Simulation summary

## low quartz (silicon dioxide), Cd-on-Si substitution (CdSi), 1/18 substitution
LAK results
net spin magnetization integrated over the cell: 2 μ_B
largest atomic spin magnetic moment: 0.428 μ_B

## monoclinic sodium hexafluoroscandate, Cd-on-Sc substitution (CdSc), 1/4 substitution
EV93 results
net spin magnetization integrated over the cell: 1 μ_B
largest atomic spin magnetic moment: 0.170 μ_B

## magnesium pyrosulfate (MgS2O7) (space group P-1), vanadium-on-S substitution (4-fold site), 1/8 substitution
r2SCAN results
net spin magnetization integrated over the cell: 1 μ_B
largest atomic spin magnetic moment: 0.599 μ_B

## BeZn3Se4 (space group P-43m), Cl-on-Se substitution (ClSe), 1/16 substitution
LMBJ results
net spin magnetization integrated over the cell: 1 μ_B
largest atomic spin magnetic moment: 0.067 μ_B

## KRhO2 (space group R-3m), N-on-O substitution (NO), 12.5% N substitution
LAK results
net spin magnetization integrated over the cell: 1 μ_B
largest atomic spin magnetic moment: 0.323 μ_B

## Ga6N5P (space group R3), neutral N vacancy defect (VN) (site 1 of 3), supercell size: 24 atoms
r2SCAN results
net spin magnetization integrated over the cell: 1 μ_B
largest atomic spin magnetic moment: 0.088 μ_B

## ScZn2BiO6 (space group R3), neutral Sc on the Zn site (ScZn) (site 1 of 2), supercell size: 40 atoms
r2SCAN results
net spin magnetization integrated over the cell: 1 μ_B
largest atomic spin magnetic moment: 0.175 μ_B

## Rb2Sb2SSe3 (space group P1), As-on-Se substitution (AsSe) (site 1 of 3), 1/12 substitution
LDA results
net spin magnetization integrated over the cell: 1 μ_B
largest atomic spin magnetic moment: 0.464 μ_B